Simulation summary

We ran HSE06 on Y3Ge2(101) surface (P4/mbm, no. 127) (t_film = 3.7 Å) and found that its work function is 3.04 eV. We ran MACE-MPA-0 (machine-learned potential) on SrMgZn2Si2 (P-3m1) and found that its bulk modulus is 54 GPa. We ran PBEsol+DMFT on BaCo2N2 (I4/mcm, no. 140) and found that its calculated band gap is 0.00 eV. We ran HSE06 on a neutral N vacancy (site 2 of 3) in In2NAs (P1, no. 1) (supercell of 24 atoms) and found that its calculated gap between filled and empty levels is 0.000 eV. We ran SevenNet-0 (machine-learned potential) on TlMnSbI6(11-20) surface (P312, no. 149) (t_film = 11.3 Å) and found that its surface energy is 0.05 J/m². When Ti3Ge (Cmcm, no. 63) is calculated with r2SCAN+D3(BJ)-ATM, the formation energy is -0.49 eV per atom. When Nb2AsP (P1, no. 1) is calculated with r2SCAN, the lattice constant a is 3.388 Å, the lattice constant b is 6.272 Å and the lattice constant c is 6.815 Å. When P substituting for O (1-fold site) in ZnSeO3 (zinc selenite) (Pnma, no. 62) (with 8.33% phosphorus) is calculated with RS-DDH, the calculated widest gap near the Fermi level is 2.427 eV, the calculated gap between filled and empty levels is 2.427 eV, the net spin moment of the cell is 1 μB and the largest spin moment on one atom is 0.362 μB. When TaRh(001) surface (Pmma, no. 51) (t_film = 14.3 Å) is calculated with HSE06 (remark: doubtful: it includes the strain energy of another functional's geometry), the surface energy is 2.57 J/m². We ran HSE06 on a (110) slab of BaSrIn (approximately 14 Å thick) and found that its work function is 2.75 eV. We ran LDA on neutral antisite Ga on the Ni sublattice in Ca3Ni2Ga3 (P-1, no. 2) (supercell of 32 atoms) and found that its density of states within about 0.4 eV of the Fermi level is 0.536 states/eV per atom. We ran DD-PBE0 on a neutral Mg vacancy (site 3 of 3) in Mg5Ni3O8 (R-3m, no. 166) (supercell of 32 atoms) and found that its net spin moment of the cell is 10 μB and its largest spin moment on one atom is 1.679 μB. When a neutral interstitial B atom in Zr2PtGa3 (P63/mmc, no. 194) (supercell of 36 atoms) is calculated with PBEsol, the density of states within about 0.4 eV of the Fermi level is 0.636 states/eV per atom. We ran PBEsol on Cd5ZnTe6(10-10) surface (P31m, no. 157) (t_film = 20.4 Å) and found that its surface energy is 0.24 J/m². We ran r2SCAN on Rb2Te5(110) surface (C2/m, no. 12) (t_film = 13.5 Å) and found that its ionization potential is 3.80 eV. We ran PET-OMat-S (machine-learned potential) on Ru3Ir3Co (R3m, no. 160) and found that its bulk modulus is 285 GPa. When MgSc5Pt4 (P4/mmm, no. 123) is calculated with HSE06 (remark: doubtful), the density of states within about 0.2 eV of the Fermi level is 0.498 states/eV per atom. We ran PET-OMAD-S (machine-learned potential) on Ba8AuIn2 (C2/m) and found that its formation energy is -0.29 eV per atom. We ran HSE06 on a neutral Pd vacancy (site 1 of 3) in Sc6Pd5In (C2/m, no. 12) (supercell of 24 atoms) and found that its density of states within about 0.4 eV of the Fermi level is 0.525 states/eV per atom. We ran r2SCAN on F substituting for O (6-fold site) in Ba2HoTaO6 (I4/m) (16.7% F) (remark: doubtful) and found that its net spin moment of the cell is 3.282 μB and its largest spin moment on one atom is 3.693 μB. When Nb substituting for Sc in CaScTiPt2 (I-4m2, no. 119) (1 in every 5 substituted) is calculated with BEEF-vdW, the density of states within about 0.4 eV of the Fermi level is 0.758 states/eV per atom. When Ag2Cu3Al(001) surface (P2/m, no. 10) (t_film = 13.1 Å) is calculated with HSE06, the work function is 4.64 eV. When InAl2GaP3As (Pm, no. 6) is calculated with HSE06, the volume is 22.2 Å³ per atom. When FeCoNi5Pt (Immm, no. 71) is calculated with PBEsol+DMFT, the largest lasting moment of a d shell in the paramagnet is 2.744 μB and the largest instantaneous moment of a d shell is 2.924 μB. When Ag2GeSiS4(010) surface (Pmn21, no. 31) (t_film = 12.8 Å) is calculated with r2SCAN, the mean distance to the nearest neighbour is 2.255 Å, the distance between the film's outermost nuclei is 10.69 Å and the shortest distance between two atoms is 2.096 Å. We ran PBEsol on RuIr2Si2(10-11) surface (P-3m1, no. 164) (t_film = 11.4 Å) and found that its surface energy is 2.35 J/m². When a sheet of In3GaSe2S2 (Pm) (1 layer) is calculated with r2SCAN+D3(BJ), the calculated band gap is 2.04 eV. We ran HSE06 on Cd2SnSiAs4 (I-42m, no. 121) and found that its density of states within about 0.4 eV of the Fermi level is 0.070 states/eV per atom. We ran GAM on a neutral Zn vacancy (site 2 of 2) in MgTiRh4Zn2 (P4/mmm, no. 123) (supercell size: 32 atoms, reference: pure elements) (remark: doubtful: it includes the strain energy of another functional's geometry) and found that its formation energy is 3.30 eV. We ran LC-ωPBE on neutral antisite Na on the Zn sublattice (site 2 of 3) in KNaZn3O4 (Cm, no. 8) (supercell of 27 atoms) (remark: doubtful) and found that its calculated widest gap near the Fermi level is 5.981 eV and its calculated gap between filled and empty levels is 5.981 eV. When Cs2KRhCl6(110) surface (Fm-3m, no. 225) (t_film = 11.2 Å) is calculated with r2SCAN+SOC (remark: doubtful: it includes the strain energy of another functional's geometry), the surface energy is 0.24 J/m². We ran PBEsol on a neutral Zn interstitial in LaAg4Zn8 (C2/m) (26-atom cell, from the pure elements) and found that its formation energy is -0.65 eV.